Calculated properties

We ran ωB97M-V//r2SCAN+rVV10 with a CCSD(T) cluster correction on the etch step (*Si)GeH2(OH) + HF(g) → *SiH + GeH2F(OH)(g) (HF breaking the last Ge-Si back bond) on (111) surface of silicon with one H atop every top-layer Si atom (lateral cell area of 1.15 nm²) (remark: r2SCAN+rVV10 missed its lab check on barriers) and found that its intrinsic barrier from the adsorbed state is 2.29 eV, its ΔE<sub>TS</sub> (relative to the separated reactants) is 1.80 eV and its energy barrier of the back reaction from the adsorbed products is 2.23 eV.
We ran r2SCAN+rVV10 on the etch step (*O)3Si(OH) + H3PO4(g) → (*O)2Si(OH)(OPO(OH)2) + *OH (H3PO4 breaking the Si-O back bond) on a-SiO<sub>2</sub> surface with OH coverage of 4.1 nm⁻² (at the silicon atom originally bound to oxygen at 1.59, 1.62, 1.64 and 1.65 Å, with the 1.65 Å bond being cleaved, 1.45 nm² slab model) (remark: this method missed its lab check on barriers; a higher saddle may lie on the way; one patch of a glass that a learned potential made; one site of one small amorphous model; the surface is metastable, as it has a lower form) and found that its ΔE‡ relative to the adsorbed reactants is 1.11 eV, its ΔE<sub>TS</sub> vs. isolated reactants is -0.36 eV and its reverse activation energy is 1.03 eV.
When the reaction Ru(PhEt)(Et-chd) → Ru(PhEt)* + Et-chd (Ru(PhEt)(Et-chd) = (1-ethyl-1,4-cyclohexadiene)(ethylbenzene)ruthenium) at a full inhibitor layer of acetylacetone (enol) (bound by Hacac + NH2* → C5H7O2* + NH3; 3.4 per nm²) on a-Si<sub>3</sub>N<sub>4</sub> with 4.3 NH<sub>2</sub>/nm² and 4.3 NH/nm² (lateral cell area: 1.16 nm²) is calculated with rev-vdW-DF2//r2SCAN+rVV10 (remark: not checked against measurements; crowded by its periodic images; from a constrained structure, not a true saddle; its edge-sharing tetrahedra may be unusually reactive; one patch of a glass that a learned potential made; the slab has a lower form), the transition-state energy relative to the adsorbed state is 5.79 eV.
When the reaction Si2H5* → SiH* + SiH4(g) (elimination from an adsorbed fragment; the group's SiH3 leaves with one of its own H atoms) at the two atoms of one dimer (Ge-Si2H5 and Ge-H) on otherwise H-covered Si(001) with a (2×1) reconstruction (2.36 nm² slab cell) is calculated with RPBE//r2SCAN+rVV10 (remark: not checked against measurements), the activation barrier relative to the start of the reaction pathway is 1.67 eV, the backward barrier from an intermediate is 0.04 eV and the overall reaction barrier, maximum energy rise from any state to a subsequent state, including product desorption is 1.80 eV.